Calculated properties

Task: estimate the r²SCAN+rVV10 result for Fe substituting for Cu in Pt7Cu2 [P-31m] (1 in 6).
Answer: DOS near E_F (about ±0.4 eV) 0.921 states/eV per atom, spin polarisation of the electronic states near the Fermi level -4.13 %, net μ_spin per cell 5.285 μB and largest atomic spin magnetic moment 3.630 μB

Q: What does optB88-vdW give for a neutral vacancy on the Al sublattice (V(Al)) (site 5 of 9) in Pt₄NiCuAl₉ [No. 1] (calculated in a cell of 45 atoms)?
A: The DOS near E_F (about ±0.4 eV) is 0.474 states/eV per atom.

Q: What does r2SCAN meta-GGA give for La2Pd4GeAs3 [C222]?
A: The DOS near E_F (about ±0.4 eV) is 0.409 states/eV per atom.

Q: What does WC give for Al substituting for Mn in β-MnO2 [P42/mnm] (1 in 8)?
A: The DOS near E_F (about ±0.4 eV) is 0.293 states/eV per atom, the spin polarisation of the electronic states near the Fermi level is 9.77 %, the net μ_spin per cell is 2.591 μB and the largest atomic spin magnetic moment is 2.445 μB.

Task: estimate the MGGAC result for Rh-site Pt (Pt(Rh)) (12-fold site) in LaRh₆Sn₄ [No. 187] (on 1 of 18 sublattice sites).
Answer: DOS near E_F (about ±0.4 eV) 0.454 states/eV per atom

Task: estimate the MGGAC result for CuGa5O8 [F-43m].
Answer: DOS near E_F (about ±0.4 eV) 0.461 states/eV per atom, spin polarisation of the electronic states near the Fermi level -15.43 % and largest atomic spin magnetic moment 0.076 μB

Task: estimate the HSE06 hybrid DFT result for Al-site Zn (Zn(Al)) in nickel monoaluminide (NiAl) [No. 141] (on 1 of 18 sublattice sites).
Answer: DOS near E_F (about ±0.4 eV) 0.190 states/eV per atom

Q: What does r²SCAN+SOC give for Mo-site Cd (Cd(Mo)) in rhombohedral molybdenum diboride (on 1 of 8 sublattice sites)?
A: The DOS near E_F (about ±0.4 eV) is 0.241 states/eV per atom.

Task: estimate the r2SCAN meta-GGA result for N-site C (C(N)) in La₆Sn₂NO [No. 225] (on 1 of 4 sublattice sites).
Answer: DOS near E_F (about ±0.4 eV) 0.698 states/eV per atom

Q: What does DFT (PBEsol) give for a neutral vacancy on the Ir sublattice (V(Ir)) in Sc₄IrNiCu₂ [No. 166] (calculated in a cell of 32 atoms)?
A: The DOS near E_F (about ±0.4 eV) is 0.734 states/eV per atom.

Q: What does DFT (PBEsol) give for Co substituting for Pd in Sr6PdZn [P-31c] (1 in 4)?
A: The DOS near E_F (about ±0.4 eV) is 0.933 states/eV per atom.

Task: estimate the r²SCAN+SOC result for Al-site Ge (Ge(Al)) in AlSi₂O₆ [No. 21] (on 1 of 4 sublattice sites).
Answer: DOS near E_F (about ±0.4 eV) 0.553 states/eV per atom